First-principles data

According to r²SCAN, Ba4 Mg1 Se5 (R-3m) has a harmonic average of the effective mass of holes over crystal directions of 0.678 m_e. According to GGA-PBEsol, Be3 Mg1 S2 Se2 (R3m) has a harmonic average of the effective mass of holes over crystal directions of 0.559 m_e, an isotropic shear modulus μ (Hill approximation) of 33.43 GPa, a Young's modulus (Voigt–Reuss–Hill average) of 87.15 GPa, a single-crystal elastic constant C11 of 131.1 GPa and a single-crystal elastic constant C12 of 43.32 GPa.